1. Ru in place of one Co atom in the top plane of the Co/Si-terminated CoSi2(110) surface: RPBE on rescaled rev-vdW-DF2 geometries (remark: the same calculation in rev-vdW-DF2 missed its lab check on pure metals) E_sub (Ru from Ru(s), Co to FM Co(s)) -0.12 eV, energy of the impurity at this site relative to the same kind of site 3.8 Å deep (negative means more stable here) -0.83 eV
2. amorphous InGaZnO4 of low density (5.24 g/cm³), O atom (bonded to 3 Zn; 2.98 Å from the defect) at an O vacancy (charge 0; the missing O was bonded to 1 In, 1 Ga and 1 Zn; nearest metals Ga at 1.5 Å, Zn at 1.7 Å, In at 2.3 Å, Zn at 3.0 Å and Zn at 3.2 Å): HSE06 on r2SCAN geometries (remark: such values missed their lab check; a learned potential made the glass; the structure isn't a minimum in HSE06; the sign means little, as η is near 1) ¹⁷O QCC (C_Q) 3.32 MHz
3. reaction Pt(MeCp)(CH3)2* → Pt(MeCp)(CH3)* + CH3* on Si-terminated PtSi(011) (axes b < a < c): rev-vdW-DF2 (remark: this method missed its lab check; the barrier may be far too high, as the path may not begin at the reactant's lowest pose) forward barrier Ea,fwd, referenced to the adsorbed reactant 0.80 eV
4. 4H-SiC (space group #186), F_{C}–B_{Si} complex, 4H polytype, charge 0, Cs symmetry, atom: the defect's F, with 1 Si as neighbours: r2SCAN largest eigenvalue of the on-site force-constant matrix (all other atoms held fixed) 24.3 eV/Å², self-force constant along the middle principal axis with the rest of the lattice frozen 5.65 eV/Å², self-force constant along the softest principal axis with the rest of the lattice frozen 3.73 eV/Å²
5. Ge (Fd-3m) with C on 0.781% of the Ge sites (3.4×10²⁰ cm⁻³), periodic array of neutral dopants, at the undoped r2SCAN lattice, no spin-orbit coupling, conduction band edge taken at L: r2SCAN (remark: not checked against measurements) doping-induced valence band edge shift (aligned at the host cores) -0.010 eV, valence-band-edge spectral weight after doping 98 %, C contribution to the valence band maximum 0.6 %, EC(doped) − EC(undoped) with the host cores aligned -0.058 eV, retained spectral weight at the conduction band minimum (CBM) 92 %, C character of the CBM 0.9 %
6. Ag(H2O)5⁺ (aq), trigonal bipyramidal, spin multiplicity 1: B3LYP-D4/C-PCM with 12 explicit outer waters mean Ag–O(aqua) distance 2.504 Å, count of donated hydrogen bonds to outer-sphere water 10, number of H-bonds accepted by the solute from the outer waters 5
7. periodic bulk crystal of ZnF2 (space group P42/mnm), etch reaction ZnF2(s) + 2 CH3OH(g) → Zn(OCH3)2(g) + 2 HF(g): RPBE//r2SCAN+rVV10 (remark: only r2SCAN+rVV10 has a lab check's verdict) overall energy of reaction per atom etched 2.10 eV
8. HfZrO4 (space group Pc), Ga on Hf's site, net spin 1 μB at charge -2 and 0 μB at charge -3: r2SCAN (remark: one charge is never the lowest (negative U); the same atoms are lower as another defect; the host also self-traps holes; such energies were too low in their lab check) vertical optical emission energy, defect to valence band, charge -3 before capture 2.89 eV
9. amorphous phase of In-Ga-Zn-O with 3:1:2 cation stoichiometry, Zn atom (bonded to 6 O; to 4 O without the defect; 2.42 Å from the defect) at interstitial H (charge +1; as a hydroxyl; nearest metals Zn at 2.4 Å, In at 2.5 Å, Ga at 2.6 Å, Ga at 2.9 Å and In at 2.9 Å): HSE06 on r2SCAN geometries (remark: such values missed their lab check; a learned potential made the glass; includes a lasting rearrangement of the glass; the sign means little, as η is near 1) C_Q(⁶⁷Zn) -18.4 MHz
10. Lu- and Ta-codoped o-Hf0.5Zr0.5O2 (Pca2₁), Lu at 3.12% and Ta at 3.12% of the cation sublattice, fully relaxed, single Hf15Zr15LuTaO64 SQS: r2SCAN (remark: not checked against measurements) K_VRH 210 GPa, Hill average of the shear modulus, μH 111 GPa
11. reaction [CH3][N]1[SiH]2[N]([CH3])[C]12[CH3]* → cyclo[C(CH3)(NCH3)N(CH3)SiH]* on Ir(111): harmonic transition-state theory on optB88-vdW//rev-vdW-DF2 (remark: the same calculation in rev-vdW-DF2 missed its lab check on barriers; a pose with a barely broken bond is lower; it probably has a faster way to split; further bonds break past the saddle) decadic logarithm of the forward rate coefficient in s⁻¹ at 200 °C 8.3, decadic logarithm of the forward rate coefficient in s⁻¹ at 300 °C 9.2, decadic logarithm of the forward rate coefficient in s⁻¹ at 400 °C 9.7
12. amorphous In-Ga-Zn oxide (In:Ga:Zn = 5:1:6), O atom (bonded to 2 In and 1 Ga; 2.51 Å from the defect) at interstitial H (charge -1; as H on metal; nearest metals In at 1.9 Å, In at 2.0 Å, In at 2.2 Å, Zn at 2.9 Å and In at 3.5 Å): LAK on r2SCAN geometries (remark: such values missed their lab check; a learned potential made the glass; usually not the lowest form at this charge; includes a lasting rearrangement of the glass) ¹⁷O QCC (C_Q) 4.23 MHz
13. non-crystalline In-Ga oxide of metal composition In:Ga = 1:1, O atom (bonded to 4 In; 3.63 Å from the defect) at an O vacancy holding one H (charge +1; as H on metal; the missing O was bonded to 4 In; nearest metals In at 2.2 Å, In at 2.3 Å, In at 2.4 Å, In at 2.5 Å and In at 3.7 Å): r2SCAN (remark: not checked against measurements; a learned potential made the glass; without the cell's charged background, about 0.2 eV higher per unit of positive charge; with the core hole its sign may differ) ΔEB(O 1s, initial state) with respect to the pristine-film O average 0.09 eV, initial-state O 1s core-level binding energy shift relative to the same atom in the defect-free structure -0.14 eV
14. non-crystalline In-Zn oxide of metal composition In:Zn = 1:1, O atom (bonded to 2 In and 2 Zn; 3.33 Å from the defect) at an O vacancy holding one H (charge +1; as H on metal; the missing O was bonded to 3 In and 1 Zn; nearest metals Zn at 2.0 Å, In at 2.2 Å, In at 2.2 Å, In at 2.7 Å and Zn at 3.3 Å): HSE06 on r2SCAN geometries (remark: such values missed their lab check; a learned potential made the glass) ¹⁷O QCC (C_Q) -1.97 MHz
15. gaseous Ga(NEtMe)3, name: tris(ethylmethylamido)gallium: ωB97X-D3(BJ) shortest center-to-ligand Ga-N distance 1.825 Å, longest Ga–N distance from the central atom to a ligand 1.837 Å, smallest nitrogen–gallium–nitrogen angle 117 °, max. bond angle N-Ga-N 123 °
16. CuAu-ordered GaAlAs2 (space group #115), Ta_{Al}, alloy with ordered site occupancies: DD-RSH-CAM most positive stable charge 2 e, lowest stable charge state 0.00 e